DFT results

Crystal	Case	Theory	Remark	Ionization energy without geometry relaxation [eV]	Adiabatic ionisation potential (AIP) [eV]	E(neutral) − E(anion) with both at the neutral equilibrium geometry [eV]	Adiabatic electron affinity EA_ad [eV]	Anion VDE [eV]
gaseous SnH2(vinyl)	name: dihydrido(vinyl)tin	B2GP-PLYP-D3(BJ)//ωB97X-D3(BJ)	not checked against measurements	7.71	6.94	1.22	1.84	2.37